Simulation summary

(001)-oriented polar orthorhombic Hf0.5Zr0.5O2 (space group Pca2_1) between short-circuited tungsten-terminated WN(0001) electrodes, 8 cation planes in the ordered alloy film, lattice mismatch taken up by straining the NiAs-type WN, sharp-interface monodomain model, polarization relative to the cubic fluorite parent | PBEsol with a finer k-mesh on r2SCAN+rVV10 geometries (remark: the same calculation in HSE06 missed its lab check; the electrode is strained by up to 7.2%) | electron injection barrier at the electrode from which the polarization points away 1.84 eV | Φn (P pointing toward the interface) 1.78 eV | hole barrier Φh at the interface with negative bound polarization charge 2.21 eV | hole SBH at the interface on the head side of the polarization vector 2.27 eV
Co(0001) surface, no adsorbates or surface termination groups, reaction MoO2Cl2 → MoOCl2* + O* (dissociative adsorption), surface supercell of 0.84 nm² | r2SCAN+rVV10 (remark: not checked against measurements) | adsorption energy before reaction (negative if bound) -2.61 eV | energy change from the separated reactants to the product, at the best site located -2.31 eV